First-principles data

| Crystal | Space group | Theory | Remark | Result |
|---|---|---|---|---|
| CsTlF$_{2}$ | C2/m, No. 12 | r²SCAN | - | formation energy per atom -2.36 eV per atom |
| Mg$_{2}$Ir$_{3}$Al$_{9}$ | Cmcm, No. 63 | r²SCAN | - | bulk modulus 127 GPa |
| Mg$_{4}$AuGa$_{3}$ | P4/mmm, No. 123 | r²SCAN | metallic, and in good metals electrons carry most of the heat | Pugh's ductility index (B/G) 3.24; compressional wave velocity 3.91 km s⁻¹; speed of sound (transverse waves) 1.83 km s⁻¹; average sound velocity 2.06 km s⁻¹; Debye temperature θ$_{D}$ 233 K; minimum lattice thermal conductivity 0.61 W/(m·K) |
| BaRhCuSb$_{2}$ | P4/nmm, No. 129 | r²SCAN | - | electric field gradient V$_{zz}$ at Cu -0.75 ×10²¹ V/m²; quadrupole asymmetry parameter for copper 0.00; abs(C$_{Q}$) for Cu 3.97 MHz; Cu NQR frequency ν$_{NQR}$ (highest line) 1.98 MHz |